{"formula": "MgCu₂GeSe₄", "sg": "I-42m", "xc": "r2SCAN", "shear modulus [GPa]": 25, "Young's modulus [GPa]": 66}
{"formula": "GaScSr₂O₅", "sg": "Ima2", "xc": "r2SCAN", "electronic permittivity": 3.65, "lowest optical vibration at Γ [cm⁻¹]": 89, "highest vibration at Γ, with the longitudinal shift [cm⁻¹]": 738}
{"formula": "BiAsTeSe2", "sg": "R3m", "xc": "r2SCAN+rVV10", "bulk modulus [GPa]": 35}
{"formula": "Zr₃HfC₄", "sg": "R-3m", "xc": "r2SCAN", "formation energy [eV/atom]": -1.02}